With r²SCAN+U, we obtain for FeZn3O4 (P2_1) an E_f of -1.62 eV atom⁻¹. With r2SCAN, we obtain for ZrCu3O5 (P-1) an E_f of -1.68 eV atom⁻¹. With r²SCAN+rVV10, we obtain for K2SiC23NPF12 (P1) an E_f of -1.25 eV atom⁻¹. With r²SCAN+U, we obtain for NiY2SiO6 (P2_1/c) an E_f of -3.16 eV atom⁻¹. Calculations on Be2Ni (P-3m1) with PBEsol yield an E_f of -0.33 eV atom⁻¹. With r2SCAN, we obtain for MgSi5 (P2_1/m) an E_f of 0.08 eV atom⁻¹. Calculations on Os2CoMn6 (C2/m) with r2SCAN yield an E_f of -0.07 eV atom⁻¹. Calculations on GaLi5S4 (P2_1/m) with r²SCANh yield an E_f of -1.40 eV atom⁻¹. Calculations on MnCr2As2 (P4_2/nmc) with r²SCAN+rVV10 yield an E_f of -0.32 eV atom⁻¹. With HSE06, we obtain for BaLaCu2O4 (Pmma) an E_f of -2.05 eV atom⁻¹. Calculations on SnRu2Se4 (P1) with r²SCAN+rVV10 yield an E_f of -0.44 eV atom⁻¹. Calculations on CeBa6O8 (Fm-3m) with HSE06 yield an E_f of -2.77 eV atom⁻¹.